Simulation summary

Compound, Space group, Theory, Result, experiment
B2 CsCl, -, HSE06, computed bandgap energy 6.66 eV, "band gap = 8.3 eV (CsCl type, mostly low-temperature values)"
Li2Mn(O2)(PO4), P42/m, r²SCAN+U, total magnetic moment per atom 0.00 μB/atom, -
WHg2O4, "C2/c, monoclinic", HSE06, computed bandgap energy 2.79 eV, -
Bi2IrRhHf2, "P-4m2, tetragonal", HSE06, computed bandgap energy 0.53 eV, -
SrAlSbTe4, Ama2, r2SCAN, total magnetic moment per atom 0.00 μB/atom, -
Hf2Ba2Se5S, "P2_1/m, monoclinic", r²SCAN+rVV10, ρ 6.58 g/cm³; decomposition energy (negative if stable) 1 meV/atom; atomization energy per atom 5.42 eV/atom, -
MnCs2Cl6, "Fm-3m, cubic", PBE, heat of formation -1.51 eV/atom, -
IrSbTe, Pca21, HSE06, computed minimum direct band gap 1.37 eV, -
Lu2I3Cl3, R32, r²SCAN+rVV10, heat of formation -2.03 eV/atom, -
RbTl4Br5, Immm, HSE06, computed minimum direct band gap 3.23 eV; computed band gap including spin-orbit coupling 2.96 eV, -
ZrLi2P2, "P-3m1, trigonal", r2SCAN, ρ 3.25 g/cm³; decomposition energy (negative if stable) -23 meV/atom; atomization energy per atom 4.21 eV/atom, -
FeZr6Sb, "Fm-3m, cubic", PBE, total magnetic moment per atom 0.00 μB/atom, -